First-principles data

At the TASK level, extra O atom at an interstitial site near the amorphous HfO2/amorphous InGa3Zn2O8 interface (1.1 Å into the amorphous InGa3Zn2O8 from interface 1, bonded to 1 Hf + 1 O at charge +2, bonded to 1 Ga + 1 Hf + 1 In at charge -2) (remark: one site in one model; the glass itself may hold the carrier; the same calculation in HSE06 missed its lab check) shows a (+2/+1) charge transition level above the a-InGa3Zn2O8 VBM of 0.54 eV and a (+1/0) charge transition level above the a-InGa3Zn2O8 VBM of 0.82 eV. At the DFT-HSE06 level, a regular O atom (as a self-trapping site) near the interface of amorphous Al2O3 on amorphous InGa3Zn2O8 (1.9 Å into the amorphous Al2O3 from interface 2, at a site bonded to 2 Al) (remark: one site in one model; the glass itself may hold the carrier; this method missed its lab check) shows a (+2/+1) charge transition level above the a-InGa3Zn2O8 VBM of 0.76 eV, a depth of the (+2/+1) defect level below the conduction band edge of amorphous InGa3Zn2O8 of 2.10 eV, a (+2/+1) charge transition level above the a-Al2O3 VBM of 0.42 eV, a depth of the (+2/+1) defect level below the conduction band edge of amorphous Al2O3 of 5.02 eV, a (+1/0) charge transition level above the a-InGa3Zn2O8 VBM of 0.86 eV and a depth of the (+1/0) defect level below the conduction band edge of amorphous InGa3Zn2O8 of 2.00 eV.